First-principles data

* ordered Ga0.25In0.75As in P2/m, monoclinic, at 3 gigapascals: DFT (r2SCAN) a 6.623 Å, b-axis lattice constant 3.859 Å, lattice parameter c 6.708 Å, mass per unit volume 6.915 g/cm³, average nearest-neighbor distance ⟨d_NN⟩ 2.725 Å, minimum first-shell distance around Ga 2.686 Å
* Na2LiTaO4 in Cm, monoclinic: DFT (r2SCAN) E_form -2.49 eV atom⁻¹